1. α-Al2O3 (space group R-3c), Zn on Al's site next to a vacancy of O, charge 0, spin 1/2, about C1 symmetry, nucleus: O with 4 Al at 1.87 to 1.98 Å, 3.9 Å from the atom with the most spin: DD-PBE0 on HSE06 geometries isotropic ¹⁷O hyperfine coupling a -23.4 MHz, axial ¹⁷O hyperfine coupling b (A∥ = a + 2b) -4.62 MHz, quadrupole coupling eQVzz/h of ¹⁷O 2.62 MHz, net spin on the atom (in its Voronoi cell) 0.038 electrons
2. ferroelectric orthorhombic HfO₂, Sc_Hf-Ta_Hf associate, charge -1, spin 1/2, about C1 symmetry, nucleus: O with 1 Ta at 2.04 Å and 2 Hf at 2.11 to 2.14 Å, 2.04 Å from the atom with the most spin: r2SCAN on HSE06 geometries (remark: the electron may be partly the host's own; in a test radical the isotropic part was over 25% off the all-electron value) isotropic ¹⁷O hyperfine coupling a -0.88 MHz, axial ¹⁷O hyperfine coupling b (A∥ = a + 2b) -3.99 MHz